Calculated properties

| Crystal | System | Method | Remark | Quadrupole coupling C_Q of ²H [MHz] | Field-gradient asymmetry η |
|---|---|---|---|---|---|
| InGaZnO₄ in the amorphous state | H atom (neighbours In at 1.79 Å (which has 5 O); nearest O at 2.63 and 2.66 Å) at an O vacancy holding one H (charge -1; as H on metal; the missing O was bonded to 1 In, 1 Ga and 1 Zn; nearest metals In at 1.8 Å, Zn at 1.9 Å, Ga at 2.1 Å, In at 2.7 Å and In at 3.5 Å) | r2SCAN | such values missed their lab check, which had only other elements; a learned potential made the glass; it may ionize in a larger cell; metals trap two of the electrons, and in HSE06 such forms are almost never as stable as charge +1 | 0.058 | 0.08 |
| a-InZnO (In:Zn = 1:1) | H atom (of a hydroxyl; nearest O at 1.031 and 1.49 Å; its O has Zn at 1.96 Å (which has 4 O), Zn at 2.03 Å (5 O), Zn at 2.04 Å (4 O)) at interstitial H (charge -1; as a hydroxyl; nearest metals Zn at 2.5 Å, Zn at 2.6 Å, Zn at 2.7 Å, In at 2.8 Å and Zn at 3.0 Å) | HSE06 on r2SCAN geometries | such values missed their lab check, which had only other elements; a learned potential made the glass; it may ionize in a larger cell; metals trap two of the electrons, and in HSE06 such forms are almost never as stable as charge +1; includes a lasting rearrangement of the glass | 0.130 | 0.05 |
| amorphous 5:1:6 indium-gallium-zinc oxide | H atom (neighbours Zn at 1.86 Å (which has 4 O), In at 1.98 Å (4 O), In at 2.23 Å (6 O); nearest O at 2.44 and 2.57 Å) at interstitial H (charge -1; as H on metal; nearest metals Zn at 1.9 Å, In at 2.0 Å, In at 2.2 Å, Zn at 3.2 Å and Ga at 3.3 Å) | HSE06 on r2SCAN geometries | such values missed their lab check, which had only other elements; a learned potential made the glass; usually not the lowest form at this charge | 0.040 | 0.66 |
| a-InGaO (In:Ga = 1:1) | H atom (neighbours Ga at 1.60 Å (which has 3 O), In at 1.92 Å (5 O); nearest O at 2.37 and 2.51 Å) at interstitial H (charge -1; as H on metal; nearest metals Ga at 1.6 Å, In at 1.9 Å, Ga at 2.7 Å, In at 2.9 Å and Ga at 3.0 Å) | r2SCAN | such values missed their lab check, which had only other elements; a learned potential made the glass; usually not the lowest form at this charge | 0.101 | 0.03 |
| a-GaZnO (Ga:Zn = 1:2) | H atom (neighbours Ga at 1.54 Å (which has 3 O); nearest O at 2.71 and 2.90 Å) at an O vacancy holding one H (charge +1; as H on metal; the missing O was bonded to 2 Ga and 2 Zn; nearest metals Ga at 1.7 Å, Zn at 2.5 Å, Zn at 2.7 Å, Zn at 3.4 Å and Ga at 3.6 Å) | LAK on r2SCAN geometries | such values missed their lab check, which had only other elements; a learned potential made the glass; includes a lasting rearrangement of the glass | 0.087 | 0.05 |
| amorphous 3:1:2 indium-gallium-zinc oxide | H atom (neighbours Ga at 1.56 Å (which has 3 O), Zn at 2.13 Å (4 O); nearest O at 2.59 and 2.66 Å) at interstitial H (charge -1; as H on metal; nearest metals Ga at 1.6 Å, Zn at 2.1 Å, In at 3.1 Å, Zn at 3.2 Å and In at 3.3 Å) | HSE06 on r2SCAN geometries | such values missed their lab check, which had only other elements; a learned potential made the glass; usually not the lowest form at this charge; includes a lasting rearrangement of the glass | 0.072 | 0.16 |
| amorphous 5:1:3 indium-gallium-zinc oxide | H atom (of a hydroxyl; nearest O at 0.969 and 2.27 Å; its O has Zn at 2.03 Å (which has 4 O), In at 2.36 Å (6 O), In at 2.39 Å (6 O)) at interstitial H (charge +1; as a hydroxyl; nearest metals Zn at 2.4 Å, In at 2.7 Å, Ga at 2.8 Å, In at 2.8 Å and Zn at 3.0 Å) | r2SCAN | such values missed their lab check, which had only other elements; a learned potential made the glass | 0.295 | 0.05 |
| amorphous 1:1:4 indium-gallium-zinc oxide | H atom (neighbours In at 1.80 Å (which has 4 O), Zn at 1.95 Å (4 O); nearest O at 2.60 and 2.67 Å) at an O vacancy holding one H (charge +1; as H on metal; the missing O was bonded to 1 In, 1 Ga and 1 Zn; nearest metals In at 1.8 Å, Zn at 2.5 Å, Ga at 2.6 Å, In at 3.2 Å and Zn at 3.4 Å) | r2SCAN | such values missed their lab check, which had only other elements; a learned potential made the glass | 0.048 | 0.31 |
| amorphous 1:3:6 indium-gallium-zinc oxide | H atom (neighbours Zn at 1.57 Å (which has 3 O), Zn at 1.72 Å (3 O); nearest O at 2.89 and 2.90 Å) at an O vacancy holding two H (charge 0; as two H on metals; the missing O was bonded to 1 Ga and 3 Zn; nearest metals Zn at 2.0 Å, Zn at 2.1 Å, Ga at 2.6 Å, Zn at 2.8 Å and Zn at 3.3 Å) | r2SCAN | such values missed their lab check, which had only other elements; a learned potential made the glass | 0.067 | 0.51 |
| amorphous 4:2:3 indium-gallium-zinc oxide | H atom (of a hydroxyl; nearest O at 0.994 and 1.76 Å; its O has Zn at 1.93 Å (which has 4 O), Zn at 2.20 Å (4 O), In at 2.37 Å (3 O)) at interstitial H (charge -1; as a hydroxyl; nearest metals Zn at 2.5 Å, Zn at 2.5 Å, In at 2.6 Å, In at 2.9 Å and In at 3.0 Å) | r2SCAN | such values missed their lab check, which had only other elements; a learned potential made the glass; it may ionize in a larger cell; metals trap two of the electrons, and in HSE06 such forms are almost never as stable as charge +1 | 0.208 | 0.03 |
| amorphous 2:1:2 indium-gallium-zinc oxide | H atom (of a hydroxyl; nearest O at 0.967 and 2.35 Å; its O has Zn at 2.08 Å (which has 5 O), In at 2.29 Å (4 O)) at interstitial H (charge -1; as a hydroxyl; nearest metals Zn at 2.5 Å, In at 2.7 Å, Ga at 2.7 Å, Ga at 2.9 Å and Ga at 3.0 Å) | LAK on r2SCAN geometries | such values missed their lab check, which had only other elements; a learned potential made the glass; it may ionize in a larger cell; metals trap two of the electrons, and in HSE06 such forms are almost never as stable as charge +1; includes a lasting rearrangement of the glass | 0.303 | 0.02 |
| amorphous 3:1:1 indium-gallium-zinc oxide | H atom (neighbours Ga at 1.63 Å (which has 4 O), In at 2.32 Å (5 O); nearest O at 2.58 and 2.59 Å) at an O vacancy holding one H (charge -1; as H on metal; the missing O was bonded to 3 In and 1 Ga; nearest metals Ga at 1.7 Å, In at 2.4 Å, In at 2.6 Å, In at 2.9 Å and In at 3.4 Å) | LAK on r2SCAN geometries | such values missed their lab check, which had only other elements; a learned potential made the glass; it may ionize in a larger cell; metals trap two of the electrons, and in HSE06 such forms are almost never as stable as charge +1; includes a lasting rearrangement of the glass | 0.060 | 0.21 |